Calculations on In2Al5GaAs8 [No. 44] with AM05 (remark: doubtful: it includes the strain energy of another functional's geometry) yield an energy of mixing ΔE_mix (reference states: InGa3As4 and InAl3As4, both in space group Amm2) of 1.093 meV/atom.